{"compound": "CdSnO3", "space_group": "R3c, rhombohedral", "method": "r2SCAN", "remark": "without LO-TO splitting", "highest zone-center phonon frequency [cm⁻¹]": 712}
{"compound": "Ag8SF6", "space_group": "R-3", "method": "PBEsol", "remark": "without LO-TO splitting", "highest zone-center phonon frequency [cm⁻¹]": 368}
{"compound": "BaSrCdAs2", "space_group": "Cmc21, orthorhombic", "method": "HSEsol", "volume [Å³ per atom]": 30}
{"compound": "Zr5VC6", "space_group": "P-3m1, trigonal", "method": "HSEsol", "calculated band gap [eV]": 0.0}
{"compound": "As2OSeS", "space_group": "P1, triclinic", "method": "HSE06+D3(BJ)", "hole mass (harmonic mean over directions) [m_e]": 0.337, "shear modulus (Hill average) [GPa]": 14.30, "Young's modulus (Hill average) [GPa]": 34.98, "highest zone-centre vibration of the computed cell [cm⁻¹]": 758.0, "Poisson's ratio (Hill average)": 0.223}
{"compound": "Li2InScSe3S", "space_group": "P1, triclinic", "method": "PET-MAD-S 1.6 (machine-learned potential)", "remark": "without LO-TO splitting", "highest zone-center phonon frequency [cm⁻¹]": 349}
{"compound": "HfAu2", "space_group": "I4/mmm", "system": "on the lattice of TiAu2", "method": "PBEsol", "remark": "without LO-TO splitting", "highest zone-center phonon frequency [cm⁻¹]": 181}
{"compound": "AuGa2AlSb4", "space_group": "C2/m, monoclinic", "method": "r2SCAN", "formation energy [eV per atom]": 0.1}
{"compound": "MgAg2SiS4", "space_group": "P-42m, tetragonal", "method": "PBEsol", "hole mass (harmonic mean over directions) [m_e]": 1.146, "shear modulus (Hill average) [GPa]": 18.56, "Young's modulus (Hill average) [GPa]": 51.02, "elastic constant C11 [GPa]": 84.28, "elastic constant C12 [GPa]": 60.68}
{"compound": "ScGaAlN3", "space_group": "P63mc, hexagonal", "method": "r2SCANh", "calculated band gap [eV]": 4.1}
{"compound": "YScAu2Ga2", "space_group": "P-3m1, trigonal", "method": "HSE03", "calculated band gap [eV]": 0.0}
{"compound": "W3Mo3Ru2", "space_group": "P-4m2, tetragonal", "method": "LDA", "volume [Å³ per atom]": 15}